crystal & space group & method & result \\
\hline
Ta2Ti3CN4 & P-6m2 & DFT (LDA) & density of states within about 0.2 eV of the Fermi level 0.805 states/eV per atom; largest spin moment on one atom 0.001 μB \\
MgAg2SnS4 & P-42m & PET-OMat-S (machine-learned potential) & shear modulus (Hill average) 16.20 GPa; Young's modulus (Hill average) 43.98 GPa; elastic constant C11 63.08 GPa; elastic constant C12 46.04 GPa; elastic constant C13 44.31 GPa; elastic constant C33 66.55 GPa \\